Q: What does DFT-HSE06 give for Cu substituting for Mg (site 2 of 3) in Mg3CdZn4S8 (space group Cm) (1 in 6)?
A: The calculated largest E_g near the Fermi energy is 1.970 eV, the calculated highest occupied to lowest unoccupied eigenvalue gap is 1.014 eV, the total spin magnetic moment of the cell is 1 μ_B and the largest local spin magnetic moment μ_spin is 0.573 μ_B.

Q: What does DFT-HSE06 give for Br at the Cl position (BrCl) (3-fold site) in alpha-Y₂NCl₃ (1 in 12)?
A: The cell length a is 12.91 Å, the b lattice parameter is 6.715 Å, the cell length c is 6.111 Å, the average distance from the dopant site to its 3 nearest neighbors is 2.922 Å and the per-atom volume change ΔV/V_0 is 0.978 %.

Q: What does DFT-HSE06 give for PbSnSe₂ (space group P-1)?
A: The calculated highest occupied to lowest unoccupied eigenvalue gap is 0.172 eV.

Q: What does DFT-r2SCAN give for the (10-10) surface of ZrNi2Sn (space group P63/mmc) (11.0 Å film)?
A: The DOS within ~0.2 eV of E_F is 0.746 states/eV per atom.

Q: What does DFT-r2SCAN give for Hf at the Lu position (HfLu) (site 2 of 2) in Lu₂SiO₅ (lutetium oxyorthosilicate) (space group P2₁/c) (1 in 8) (remark: doubtful: differences from other cells or methods may come from unequal k-meshes, smearings or other settings)?
A: The largest local spin magnetic moment μ_spin is 0.267 μ_B.

Task: estimate the DFT-HSE06 result for the (100) surface of BeHg₂Te₃ (space group Cmc2₁) (6.5 Å film).
Answer: calculated minimum direct band gap 2.056 eV

Q: What does DFT-r2SCAN give for CoMgIn3 (space group Pm-3m) (remark: doubtful: the cell and its end members may not have kept one structure)?
A: The excess enthalpy over a mechanical mixture of Pm-3m CoIn₄ and Pm-3m CoMg₄ is -28.74 meV/atom.

Task: estimate the DFT-PBEsol result for the (010) surface of Pd₅Sn (space group Cmmm) (11.4 Å film).
Answer: DOS within ~0.2 eV of E_F 0.918 states/eV per atom

Task: estimate the r2SCAN+SOC result for the (110) surface of Ti₃MoGa₂ (space group P4/mmm) (4.5 Å film).
Answer: DOS within ~0.2 eV of E_F 1.262 states/eV per atom

Task: estimate the DFT (LDA) result for Ni2GeS4 (space group Fd-3m).
Answer: DOS within ~0.4 eV of E_F 0.626 states/eV per atom

Q: What does CAM-B3LYP give for Zn₃Cd₃Sn₅GeAs₁₂ (space group P1) (remark: doubtful: it includes the strain energy of another functional's geometry)?
A: The excess enthalpy over a mechanical mixture of P1 ZnCdGe₂As₄ and P1 ZnCdSn₂As₄ is 4.657 meV/atom.

Q: What does WC give for the (11-20) surface of MoRu2Co (space group P-6m2) (6.7 Å film)?
A: The DOS within ~0.2 eV of E_F is 1.185 states/eV per atom, the electron spin polarization in an energy window around E_F is -23.43 % and the largest local spin magnetic moment μ_spin is 1.833 μ_B.